Calculated properties

## MgPt2Ni in P4/mmm, neutral Ni vacancy, 32-atom cell
r²SCAN results
DOS within ~0.4 eV of E$_{F}$: 0.629 states/eV per atom
spin polarization ratio near the Fermi energy: -37.76 %
maximum spin magnetic moment on a single atom: 0.967 μB